Simulation summary

Within r2SCAN+rVV10, an N atom (bonded to 2 C and Si, and to Ti of the surface) of intact adsorbed trimethyl(pyrrolidino)silane on hydroxylated (001) surface of anatase TiO2 with 4.7 terminal OH groups per nm² (0.78 nm⁻² coverage) (remark: the real surface's full reconstruction is left out; at best metastable, as a reacted form is lower) is found to have a length of the N–C bond of 1.51 angstrom, a length of the N–Si bond of 1.81 angstrom, a N–Ti bond length to the surface of 2.42 angstrom and a vertical offset Δz from the highest non-H atom of the pre-adsorption surface of 0.9 angstrom.